Computed values

compound  space group  case  theory  remark  result
potassium nickel phosphate  Pna21  -  PBE+U  -  largest spin moment on one atom 1.800 μB
NbTiO4  Cmmm  +3% uniaxial strain along [001], other dimensions held  PBE  -  mean distance to the nearest neighbour 2.031 Å; shortest distance from O to its first shell of neighbours 2.016 Å; longest distance from O to its first shell of neighbours 2.055 Å
ordered LiCd0.5Zn0.5F3  R3  -1.5% biaxial strain in the (11-20) plane  PBEsol  -  lattice constant c 13.87 Å; density 4.648 g/cm³; mean distance to the nearest neighbour 1.962 Å; shortest distance from Li to its first shell of neighbours 1.909 Å; longest distance from Li to its first shell of neighbours 2.189 Å; strain normal to the (11-20) plane 1.272 %
VLi7As4  C2/c  -  PBEsol  -  calculated band gap 0.9 eV
Zn2CdO3  Cmc21  +2% biaxial strain in the (001) plane  HSE06@PBE  -  calculated band gap 1.8 eV
AuPt3  Pm-3m  -  revPBE  -  volume 16 Å³ per atom
HfPbTe2Se2  -  sheet  PBEsol  doubtful  work function 5.3 eV
HfSiN2  P4/mmm  -  PBE  -  lowest optical phonon at the zone centre (negative if imaginary) -365.8 cm⁻¹
MoTaTe4  -  two-dimensional structure  PBE  -  mean distance to the nearest neighbour 2.784 Å; height between the outermost atoms 4.282 Å; lattice constant a 3.365 Å; lattice constant b 6.548 Å; mean distance from the Ta site to its 8 nearest neighbours 2.864 Å
MoSnSe4  -  two-dimensional structure, +0.8% uniaxial strain in its plane, at right angles to a shortest lattice vector  RPBE  -  density of states within about 0.2 eV of the Fermi level 0.331 states/eV per atom
ordered Y2Ga0.5Al0.5As3  P3m1  -  PBE  -  mean electron effective mass 0.11 electron masses
MnCdO2  R-3m  -  revPBE  not the ground state; doubtful  density of states within about 0.2 eV of the Fermi level 0.153 states/eV per atom; spin polarisation near the Fermi level 84.83 %
ordered Cd0.5Zn0.5SnO2  Pmm2  at 3 GPa  r2SCAN+D3(BJ)  -  longest distance from Sn to its first shell of neighbours 2.166 Å; change in volume -8.364 %
ordered Sn0.3125Ge0.0625Si0.625  P2  +1% biaxial strain in the (100) plane  LDA  -  energy relative to the unstrained cell 1.808 meV/atom; mean in-plane stress, positive in tension 1.185 GPa
D022 titanium trialuminide  I4/mmm  -1.5% biaxial strain in the (001) plane  PBEsol  -  strain normal to the (001) plane 0.645 %
TiSi3O8  R3m  -4.5% uniaxial strain along [1-100], other dimensions held  rigid-ion Morse (force field)  -  energy relative to the unstrained cell 0.547 meV/atom; uniaxial stress, positive in tension -2.211 GPa
sodium cobalt silicate  C2/m  -  PBE  -  net magnetic moment 0.4 μB per atom
MoHfS5  Pm  -  PET-OMAD-S (machine-learned potential)  -  formation energy -0.6 eV per atom
ordered Hf0.25Zr0.75O2  P-4m2  -4.5% biaxial strain in the (001) plane  HSE06@PBE  -  calculated smallest direct gap 6.401 eV
lead iron tantalate  P4/mmm  -  MACE-MPA-0 (machine-learned potential)  not the ground state  volume 13 Å³ per atom
Cs2Te3  Cmc21  +2.25% shear strain between [100] and [010]  PBEsol  -  mean electron effective mass 0.57 electron masses
LaBCrO5  P31  -  PBE+U  -  formation energy -2.9 eV per atom
bismuth oxide  R-3c  -  PBE  -  hole mass (harmonic mean over directions) 1.317 m_e
GeSb2Se2Te2  -  two-dimensional structure  rev-vdW-DF2  doubtful  ionization potential 5.3 eV
BaCoPO5  C2  -  PBE+U  -  formation energy -2.6 eV per atom
Cd3S2Se  P3m1  -  r2SCAN+rVV10  -  calculated band gap 1.1 eV
WSnSe4  P2/m  at 1 GPa  rev-vdW-DF2  -  density of states within about 0.2 eV of the Fermi level 0.396 states/eV per atom
NiCoW2Si2  R-3m  -  LDA  -  density of states within about 0.2 eV of the Fermi level 0.649 states/eV per atom; spin polarisation near the Fermi level 3.52 %; largest spin moment on one atom 0.768 μB
HfWO4  Cmmm  at 8 GPa  PBE  -  density of states within about 0.2 eV of the Fermi level 0.706 states/eV per atom
ordered Mg0.5Cd0.5Al2O4  F-43m  -  r2SCAN  -  formation energy -3.0 eV per atom
La2Sc2PbSi  I4mm  -  PET-OMAD-S (machine-learned potential)  -  volume 27 Å³ per atom
ordered Ge0.25Si0.75O2  Cmmm  +1.6% biaxial strain in the (001) plane  PBEsol  -  hole mass (harmonic mean over directions) 1.302 m_e; energy relative to the unstrained cell 5.504 meV/atom; mean in-plane stress, positive in tension 6.917 GPa